DFT results

Formula & Symmetry & System & Theory & Remark & Result \\
\hline
monoclinic Al$_{7}$BN$_{8}$ & Cm, #8 & interstitial Co (Co$_\text{i}$), an ordered alloy & r2SCAN with HSE06 band edges & a lower state may be missing & ZPL (h⁺ capture at q = 0) 2.59 eV; lattice relaxation energy for hole capture by the 0 charge state 0.80 eV; mean phonon energy of the q → q + 1 hole-capture transition with q = 0 100 meV; lower-bound estimate of the Huang–Rhys parameter S for hole trapping in charge state 0 8.0; classical hole capture barrier (q = 0) 1.00 eV; emission linewidth at room temperature for hole capture by the 0 charge state 0.68 eV \\
GaAl3P4 & P-43m & Ca on Al's site, an ordered alloy & DD-RSH-CAM & not converged with the cell's size; a lower state may be missing; this method missed its lab check on levels & ZPL energy for electron capture by the 0 charge state 1.91 eV; structural relaxation energy after a defect of charge 0 captures an electron 0.28 eV; mean phonon energy of the q → q − 1 electron-capture transition with q = 0 34 meV; lower bound on the Huang–Rhys factor S for electron capture in charge state 0 8.4; classical ΔE$_{b}$ for nonradiative electron capture at charge 0 2.34 eV; peak photon energy emitted if electron capture by the 0 charge state is radiative 1.63 eV \\
quartz-type GeO$_{2}$ & - & interstitial Fe (Fe$_\text{i}$) & DD-RSH-CAM & a lower state may be missing; this method missed its lab check on levels & ZPL energy for electron capture by the +3 charge state 5.67 eV; structural relaxation energy after a defect of charge +3 captures an electron 1.17 eV; mean phonon energy of the q → q − 1 electron-capture transition with q = +3 76 meV; lower bound on the Huang–Rhys factor S for electron capture in charge state +3 15.3; classical ΔE$_{b}$ for nonradiative electron capture at charge +3 4.35 eV; peak photon energy emitted if electron capture by the +3 charge state is radiative 4.50 eV \\
1T-HfS2 & P-3m1 & Bi on Hf's site & DD-RSH-CAM & may be too shallow; a less sure level; this method missed its lab check on levels & ZPL energy for electron capture by the 0 charge state 1.59 eV; structural relaxation energy after a defect of charge 0 captures an electron 0.30 eV; mean phonon energy of the q → q − 1 electron-capture transition with q = 0 32 meV; lower bound on the Huang–Rhys factor S for electron capture in charge state 0 9.1; classical ΔE$_{b}$ for nonradiative electron capture at charge 0 1.42 eV; peak photon energy emitted if electron capture by the 0 charge state is radiative 1.30 eV \\
Zn4SeS3 & P-43m & interstitial As, an ordered alloy & DD-RSH-CAM & a lower state may be missing; this method missed its lab check on levels & ZPL energy for electron capture by the +1 charge state 1.85 eV; structural relaxation energy after a defect of charge +1 captures an electron 1.80 eV \\